First-principles data

compound  space group  system  functional  remark  result
hexagonal lanthanum oxide  -  substitutional bismuth on the lanthanum site, total spin moment of 1 μB in the -1 charge state and 0 μB in the -2 charge state  DFT (r2SCAN)  one charge is never the lowest (negative U); the same atoms are lower as another defect; this method missed its lab check  (-2/-1) thermodynamic transition level above the valence band edge 3.10 eV; (-2/-1) thermodynamic transition level below the conduction band edge 1.13 eV
interstitial Sr in amorphous AlN  -  averaged over the lowest-energy site in each cell  DFT (r2SCAN)  not checked against measurements; a learned potential made the glass; a charge between them is left out, as it didn't stay on the guest  (0/+2) thermodynamic transition level above the valence band edge 1.86 eV
Aurivillius-phase strontium bismuth tantalate  Cmc2_1  interstitial manganese atom  r2SCAN with HSE06 band edges  a lower state may be missing; less sure for a partly filled d or f shell; the host's gap is unsure  (+1/+2) thermodynamic transition level above the valence band edge 3.36 eV; (+1/+2) thermodynamic transition level below the conduction band edge 0.40 eV
Dy2O3  Ia-3  P on O's site  hybrid DFT (HSE06)  an unsure finite-size correction; the host's gap may be too narrow; not checked against measurements; 4f levels left out  (+5/+7) thermodynamic transition level above the valence band edge 1.13 eV; (+5/+7) thermodynamic transition level below the conduction band edge 4.33 eV
wurtzite cadmium sulfide  P6_3mc  substitutional bismuth on the sulfur site  DD-RSH-CAM  spin-orbit coupling matters here, and is left out; this method missed its lab check  (+1/+3) thermodynamic transition level above the valence band edge 1.01 eV; (+1/+3) thermodynamic transition level below the conduction band edge 1.80 eV; (0/+1) thermodynamic transition level above the valence band edge 1.28 eV; (0/+1) thermodynamic transition level below the conduction band edge 1.53 eV; (-1/0) thermodynamic transition level above the valence band edge 1.83 eV; (-1/0) thermodynamic transition level below the conduction band edge 0.98 eV
ordered Ga0.75Al0.25P  P-43m  substitutional tin on the aluminum site, chemically ordered alloy  DD-RSH-CAM + a hydrogenic model with r2SCAN's band mass  this method missed its lab check  (0/+1) thermodynamic transition level above the valence band edge 2.33 eV; (0/+1) thermodynamic transition level below the conduction band edge 0.04 eV
CdI2-type hafnium disulfide  -  interstitial platinum atom  G₀W₀@r2SCAN + r2SCAN+rVV10 relaxation energies  a lower state may be missing; spin-orbit coupling matters here, and is left out; less sure for a partly filled d or f shell; not converged with the cell's size; not checked against measurements  (0/+2) thermodynamic transition level above the valence band edge 0.75 eV
hafnon (hafnium silicate)  -  substitutional titanium on the hafnium site complexed with a silicon vacancy defect, lowest-energy configuration for each charge state  DFT (r2SCAN)  not checked against measurements  (-3/-1) thermodynamic transition level above the valence band edge 1.93 eV; d(ET − EV)/dp, -1/-3 level 14 meV/GPa; pressure coefficient of the (-1/-3) transition level relative to the conduction band, as depth below the CBM 11 meV/GPa